DFT results

Ir3InAl2 in P4/mmm, point defect Ga(In), 1 in 4 by r²SCAN+SOC → density of states within about 0.4 eV of the Fermi level 0.231 states/eV per atom